Within transition-state theory on HSE06-D3(BJ)//r2SCAN+rVV10, the reaction Ru(tmm)(CO)3 → Ru(tmm)(CO)2* + CO (Ru(tmm)(CO)3 = tricarbonyl(trimethylenemethane)ruthenium) on chlorinated monoclinic HfO2(-111), with 2.3 terminal Cl and 6.9 bridging Cl per nm² (1.31 nm² cell, gas at 10 Pa) (remark: not checked against measurements; includes the strain of a crowded layer) is found to have an E_a for desorption of the gaseous product (Arrhenius, 250 °C) of 0.16 eV and a log10 of the desorption rate constant of the gaseous product in s⁻¹ at 250 °C of 12.4.
The reaction [C7H5O2]* + HfCl4 → Cl* + [C7H5O2]HfCl3 at a full inhibitor layer of benzoic acid (bound by PhCOOH + OH* → C7H5O2* + H2O; 3.4 per nm²) on amorphous SiO2 with 4.1 OH per nm² (1.45 nm² cell, gas at 10 Pa) was studied in transition-state theory on ωB97M-V//r2SCAN+rVV10 (remark: not checked against measurements; one patch of a glass that a learned potential made; the slab has a lower form; with estimated vibrations), where its E_a for desorption of the gaseous product (Arrhenius, 250 °C) equals 0.95 eV and its log10 of the desorption rate constant of the gaseous product in s⁻¹ at 250 °C equals 10.5.
The reaction C2H5O* → C2H4O + H* at a full inhibitor layer of ethanol (bound by EtOH + OH* → C2H5O* + H2O; 5.7 per nm²) on wurtzite-type CoO(0001) surface with a bridging OH coverage of 5.7 nm⁻² (model of the native oxide of Co) (surface cell area 1.40 nm²) was studied in transition-state theory on optB88-vdW//r2SCAN+rVV10 (remark: r2SCAN+rVV10 missed its lab check on layers' densities and losses; this method nearly closes the oxide's gap; with estimated vibrations), where its E_a for desorption of the gaseous product (Arrhenius, 250 °C) equals 0.73 eV and its log10 of the desorption rate constant of the gaseous product in s⁻¹ at 250 °C equals 9.9.
The reaction Mo(CO)6 → Mo(CO)5* + CO on (0001) facet of wurtzite-type ZnO bearing 5.6 bridging hydroxyl (OH) groups per square nanometer (cell footprint 1.08 nm², gas pressure set to 10 Pa) was studied in transition-state theory on r2SCAN+rVV10 (remark: not checked against measurements; the polar slab has an unscreened field), where its E_a for desorption of the gaseous product (Arrhenius, 250 °C) equals 0.25 eV, its log10 of the frequency factor for desorption of the gaseous product in s⁻¹ at 250 °C equals 14.9 and its log10 of the desorption rate constant of the gaseous product in s⁻¹ at 250 °C equals 12.5.
The reaction O-H* + Hf(MeCp)2Me(OMe) → O-Hf(MeCp)2(OMe)* + CH4 (Hf(MeCp)2Me(OMe) = methoxo(methyl)bis(methylcyclopentadienyl)hafnium) on TiN(111) with a full monolayer of O at the next-layer N lattice sites and 1/3 ML H bonded to O (cell footprint 1.62 nm², gas pressure set to 10 Pa) was studied in transition-state theory on rev-vdW-DF2//r2SCAN+rVV10 (remark: not checked against measurements), where its E_a for desorption of the gaseous product (Arrhenius, 250 °C) equals 0.10 eV and its log10 of the desorption rate constant of the gaseous product in s⁻¹ at 250 °C equals 12.1.
The reaction NH2* + ethanedithiol → C2H5S2* + NH3 (ethanedithiol = 1,2-ethanedithiol) on amorphous Si3N4, surface groups: 4.3 NH2/nm² + 4.3 NH/nm² (cell footprint 1.16 nm², gas pressure set to 10 Pa) was studied in transition-state theory on ωB97M-V//r2SCAN+rVV10 (remark: not checked against measurements; its edge-sharing tetrahedra may be unusually reactive; one patch of a glass that a learned potential made; the slab has a lower form), where its E_a for desorption of the gaseous product (Arrhenius, 250 °C) equals 0.41 eV and its log10 of the desorption rate constant of the gaseous product in s⁻¹ at 250 °C equals 10.8.
Within transition-state theory on r2SCAN+rVV10, the reaction C8H17S* + H2O → OctSH + OH* at a full inhibitor layer of 1-octanethiol (bound by OctSH → C8H17S* + ½ H2; 6.1 per nm²) on bare W(110) surface (cell footprint 1.48 nm², gas pressure set to 10 Pa) (remark: this method missed its lab check on layers' densities and losses) is found to have an E_a for desorption of the gaseous product (Arrhenius, 250 °C) of 1.22 eV, a log10 of the frequency factor for desorption of the gaseous product in s⁻¹ at 250 °C of 20.7 and a log10 of the desorption rate constant of the gaseous product in s⁻¹ at 250 °C of 8.9.
Within transition-state theory on optB88-vdW//r2SCAN+rVV10, the reaction O-H* + Hf(MeCp)2Me(OMe) → O-Hf(MeCp)2Me* + MeOH (Hf(MeCp)2Me(OMe) = methoxo(methyl)bis(methylcyclopentadienyl)hafnium) on Si(100)-(2×1), with one OH and one H on each dimer, and every OH on the same side of the row (1.18 nm² cell, gas at 10 Pa) (remark: not checked against measurements) is found to have an E_a for desorption of the gaseous product (Arrhenius, 250 °C) of 0.68 eV and a log10 of the desorption rate constant of the gaseous product in s⁻¹ at 250 °C of 10.7.